Crystal	Space group	Theory	Result	measured
Y2Bi2Se3Te3	Cm, monoclinic	MACE-MPA-0+D3(BJ) (machine-learned potential)	Hill shear modulus 18.75 GPa; Hill-averaged Young's modulus 47.89 GPa; Poisson's ratio from the Hill-averaged bulk and shear moduli 0.277	-
GeSi2C2Sn	I-4m2, tetragonal	PET-MAD-S 1.6 (machine-learned potential)	Hill shear modulus 84.41 GPa; Hill-averaged Young's modulus 208.3 GPa; elastic stiffness c11 224.5 GPa; elastic stiffness c12 58.49 GPa; elastic stiffness c13 93.99 GPa; elastic stiffness c33 237.6 GPa	-
rock-salt AlN	-	DFT-PBEsol	Hill shear modulus 229.0 GPa; Hill-averaged Young's modulus 532.7 GPa; elastic stiffness c11 456.0 GPa; elastic stiffness c12 167.4 GPa; elastic stiffness c44 312.0 GPa; Poisson's ratio from the Hill-averaged bulk and shear moduli 0.163	AlN (P63mc): shear modulus = 131 GPa (ceramic, average over several tests, plate impact tests), Young's modulus = 340 GPa, Poisson's ratio = 0.24 (ceramic, substrate material)
Sn2GeSiO8	P2/m	rigid-ion Morse (force field)	Hill shear modulus 129.2 GPa; Hill-averaged Young's modulus 331.1 GPa; highest phonon frequency at q = 0 for the cell used in the calculation 927.8 cm^-1	-
Pd2Cu3	R-3m, rhombohedral	EAM (force field)	Hill shear modulus 37.36 GPa; Hill-averaged Young's modulus 103.6 GPa; elastic stiffness c11 212.2 GPa; elastic stiffness c12 122.6 GPa; elastic stiffness c13 111.2 GPa; elastic stiffness c33 252.3 GPa	-
YSc4AlN6	Cm, monoclinic	MACE-MPA-0 (machine-learned potential)	Hill shear modulus 125.3 GPa; Hill-averaged Young's modulus 301.5 GPa; highest phonon frequency at q = 0 for the cell used in the calculation 664.2 cm^-1; energy relative to the composition-weighted average of YSc5N6 and YAl5N6 in their C2/m forms 48.66 meV atom⁻¹; Poisson's ratio from the Hill-averaged bulk and shear moduli 0.203; longitudinal sound speed in the polycrystalline material 8.644 km/s	-
TaSiC2	P3m1, trigonal	SevenNet-0 (machine-learned potential)	Hill shear modulus 63.62 GPa; Hill-averaged Young's modulus 171.3 GPa; elastic stiffness c11 294.3 GPa; elastic stiffness c12 133.4 GPa; elastic stiffness c13 149.0 GPa; elastic stiffness c33 229.9 GPa	-
MgZn3Si4N8	P1, triclinic	PET-MAD-S 1.6 (machine-learned potential)	Hill shear modulus 119.2 GPa; Hill-averaged Young's modulus 296.8 GPa; highest phonon frequency at q = 0 for the cell used in the calculation 933.3 cm^-1; energy relative to the composition-weighted average of ZnSiN2 and MgSiN2 in their Pna21 forms -1.357 meV atom⁻¹; Poisson's ratio from the Hill-averaged bulk and shear moduli 0.244; longitudinal sound speed in the polycrystalline material 8.895 km/s	-
In2Ga3As5	C2	PET-MAD-S 1.6 (machine-learned potential)	Hill shear modulus 34.07 GPa; Hill-averaged Young's modulus 85.68 GPa; Poisson's ratio from the Hill-averaged bulk and shear moduli 0.258; hardness (Vickers, empirical estimate) 5.144 GPa; longitudinal sound speed in the polycrystalline material 4.390 km/s; polycrystalline shear wave velocity 2.509 km/s	-
PdNi2	C2/c, monoclinic	PET-OMat-S (machine-learned potential)	Hill shear modulus 65.59 GPa; Hill-averaged Young's modulus 176.3 GPa; Poisson's ratio from the Hill-averaged bulk and shear moduli 0.344; longitudinal sound speed in the polycrystalline material 5.258 km/s; polycrystalline shear wave velocity 2.563 km/s; elastic Debye temperature θD 370.3 K	-
SiC3	Imm2	DFT-PBEsol	Hill shear modulus 261.4 GPa; Hill-averaged Young's modulus 601.5 GPa; enthalpy of mixing ΔH_mix with respect to pure P63/mmc silicon and P63/mmc carbon 327.0 meV atom⁻¹; Poisson's ratio from the Hill-averaged bulk and shear moduli 0.151; hardness (Vickers, empirical estimate) 39.47 GPa; longitudinal sound speed in the polycrystalline material 13.87 km/s	-
Cs4SnGeI12	R-3m, rhombohedral	PET-OMAD-S (machine-learned potential)	Hill shear modulus 5.12 GPa; Hill-averaged Young's modulus 13.43 GPa; elastic stiffness c11 19.22 GPa; elastic stiffness c12 7.86 GPa; elastic stiffness c13 7.57 GPa; elastic stiffness c33 22.96 GPa	-